Relaxed structures from a DFT study of amorphous Ti36Si24N40; melt-quenched

They can include metastable forms, forms that only their symmetry keeps from distorting, and reference structures, such as a clean host or a free molecule. Many lattices were held, and may come from another functional. Learned potentials proposed many of the starting structures, and made any amorphous part.

A cell of the glass (56 N, 34 Si and 50 Ti atoms), relaxed in PBEsol with its volume free:
140
Lattice="12.0227 0 0 0 12.0227 0 0 0 12.0227" pbc="T T T"
N 6.592 3.613 0.174
Si 0.416 4.919 0.157
Si 6.004 11.917 0.213
Ti 10.801 9.782 0.39
Ti 0.73 11.937 0.437
Ti 3.23 1.386 0.528
N 2.155 10.562 0.525
N 0.344 8.329 0.61
N 5.487 8.701 0.595
N 3.951 6.31 0.712
Ti 2.128 7.142 0.924
Si 8.881 1.83 1.147
Si 10.042 5.434 1.06
Ti 3.953 10.131 1.096
Si 6.513 2.035 1.155
Si 8.743 11.449 1.327
N 8.215 5.583 1.513
N 8.809 8.996 1.554
Ti 0.34 2.402 1.798
Ti 6.863 9.522 1.837
N 1.724 1.002 1.92
Ti 1.307 9.529 1.947
N 11.632 10.847 1.89
Ti 4.81 7.482 2.04
Si 1.829 4.662 2.072
N 3.105 8.504 2.088
Ti 6.737 4.468 2.193
Ti 11.665 7.121 2.155
Ti 8.595 7.257 2.571
Si 4.72 2.227 2.711
N 5.257 5.622 2.829
N 1.392 6.316 2.807
Si 5.452 11.364 2.78
Si 3.138 0.253 2.881
Si 3.968 4.453 3.047
N 6.684 7.958 3.033
N 11.379 1.483 3.239
Ti 10.041 10.067 3.155
N 1.036 3.625 3.296
N 10.519 8.081 3.323
Ti 0.388 11.868 3.295
Si 9.683 1.92 3.439
Ti 7.791 0.126 3.526
Ti 2.517 7.838 3.924
N 7.302 4.244 4.009
N 1.465 9.431 4.005
Ti 6.544 6.267 4.311
N 10.011 3.313 4.443
N 8.552 6.481 4.37
Ti 1.706 5.162 4.533
N 8.442 10.647 4.537
N 4.153 8.651 4.634
Ti 6.017 9.176 4.574
N 11.239 10.901 4.645
Ti 11.864 2.874 4.692
Ti 5.041 0.828 4.851
Ti 3.293 10.617 4.855
N 7.039 1.134 5.071
Ti 10.054 7.374 5.072
Ti 8.929 4.731 5.206
Si 0.492 9.947 5.338
Ti 6.751 3.02 5.37
N 5.387 10.856 5.447
Si 4.045 4.296 5.517
N 2.686 6.525 5.487
N 4.866 2.743 5.733
N 5.195 5.555 5.789
N 6.468 7.669 5.848
Ti 9.839 10.377 5.946
N 0.681 4.336 6.146
N 1.735 10.846 6.122
Ti 7.309 11.432 6.108
N 0.069 1.568 6.194
Ti 4.4 7.42 6.236
N 10.257 5.859 6.269
N 9.17 8.508 6.337
N 3.646 0.274 6.36
N 7.698 4.125 6.681
Si 7.507 8.711 6.821
Ti 1.543 0.663 7.023
Si 2.19 3.978 7.011
Si 11.322 4.84 7.119
Ti 6.737 5.996 7.132
Si 11.826 8.575 7.059
Si 4.682 10.994 7.098
N 8.961 11.64 7.123
Ti 1.796 6.954 7.231
Ti 4.282 1.772 7.366
N 3.106 8.282 7.504
N 10.393 3.481 7.612
Si 11.18 1.954 7.655
N 2.488 2.408 7.702
Ti 9.641 7.269 7.883
Ti 1.956 9.912 7.947
N 5.429 7.068 8.332
Si 6.562 10.285 8.422
Si 9.77 0.197 8.531
Ti 8.698 4.244 8.451
N 0.791 11.657 8.461
N 8.221 6.082 8.57
Si 6.208 3.165 8.702
Si 4.833 5.422 8.8
Ti 4.386 8.859 8.898
Si 2.487 5.147 9.013
Si 5.964 0.709 9.19
Si 11.85 5.742 9.188
Si 0.564 8.012 9.209
Ti 11.475 10.333 9.154
N 4.189 0.814 9.274
Ti 7.109 7.738 9.29
Si 9.143 9.317 9.367
N 2.918 10.204 9.726
N 8.777 0.823 9.825
Ti 2.874 2.378 9.762
Ti 0.402 0.996 9.861
Si 0.651 3.654 10.15
Si 2.626 7.199 10.315
N 8.932 3.8 10.415
Si 3.376 11.728 10.356
Ti 7.68 11.165 10.5
N 5.024 5.234 10.563
Ti 7.742 2.278 10.665
N 10.046 8.542 10.795
N 2.093 0.796 10.917
Si 5.376 3.574 10.929
Si 5.902 9.466 11.026
N 11.865 10.9 10.974
N 7.255 6.939 11.11
Ti 1.453 9.451 11.067
Ti 10.212 0.315 11.202
Ti 5.059 7.06 11.3
Ti 11.355 7.22 11.291
N 3.846 2.985 11.484
Ti 10.466 3.355 11.544
Ti 3.106 4.885 11.647
Ti 7.905 5.194 11.594
Ti 8.374 8.509 11.724
N 9.137 10.744 11.785
N 4.308 11.835 11.825
N 11.559 1.597 11.983
